Bi3InS6 (P21/m) | r²SCAN | ε_elec from r2SCAN 9.92
La2Bi2Ti3O12 (Aea2) | r²SCAN | ρ 7.00 g/cm^3 | formation energy ΔE_cp relative to the most competing phases -10 meV/atom | cohesive energy per atom 6.19 eV/atom
diopside (calcium magnesium disilicate) (C2/c) | DD-r2SCANH | DD-r2SCANH minimum direct gap minus fundamental gap 0.00 eV
LiMg6CrO8 (Fm-3m) | HSE06 | net spin moment 0.0 μB/atom
ScHf3Si4(100) surface (Pmm2) | RPBE | DFT-RPBE adsorption energy E_ad of molecularly adsorbed N2 -2.16 eV
Zr8C3N4 (C2/m), dilute solid solution of tungsten | r²SCAN | solution energy of W relative to its pure element 2.31 eV | W solution enthalpy at saturation 2.31 eV | V(cell with one W solute) − V(pristine cell) -6.0 Å3
Ni5O4(AsO4)2(100) surface (C2/m), slab: large | RPBE (remark: relaxed again to a volume 10% larger than its try's) | adsorption energy of atomic chlorine at the GGA-RPBE level 0.27 eV
ordered Bi2Zr0.125Ti1.875O7 (P-1) | r²SCAN | ρ 7.39 g/cm^3 | formation energy ΔE_cp relative to the most competing phases 41 meV/atom | cohesive energy per atom 5.49 eV/atom
KTbS2 (R-3m) | HSE06 (remark: 4f levels left out) | computed energy gap 3.2 eV
luzonite-type In0.75Ga0.25As (P-43m), Cu(i) | r2SCAN+rVV10 | binding energy for single-Cu insertion -1.86 eV | relaxation volume of one Cu interstitial 14.9 Å3 | M_tot(host cell + one Cu atom) − M_tot(host cell) 0.00 μB
MnNi5(151) surface (Cmmm) | r²SCAN | surface energy γ 2.4 J/m^2
Ti4C3 (C2/m), dilute solid solution of iron | PBEsol | solution energy of Fe relative to its pure element 1.41 eV | Fe solution enthalpy at saturation 1.95 eV | V(cell with one Fe solute) − V(pristine cell) 8.3 Å3
Mn4Co8Ga3Ge (R-3m) | r²SCAN | ρ 8.83 g/cm^3 | formation energy ΔE_cp relative to the most competing phases 1 meV/atom | cohesive energy per atom 4.18 eV/atom | density of states at the Fermi level 0.53 per eV per atom
SmZrPt6 (P4/mmm) | r²SCAN | ρ 17.26 g/cm^3 | formation energy ΔE_cp relative to the most competing phases -7 meV/atom | density of states at the Fermi level 0.40 per eV per atom
CuC2O2N4H (P212121) | HSE06 | computed energy gap 1.9 eV
Cr3GaC2 (P6_3/mmc) | PBEsol | B_0 208 GPa